First-principles data

formula	space group	functional	result
Ca2HfGeO6	I4/m	MS2	mean atomic volume 12 Å³ per atom
orthorhombic Ti3TaSiC2	Cmcm	r2SCAN meta-GGA	E_f -0.9 eV/atom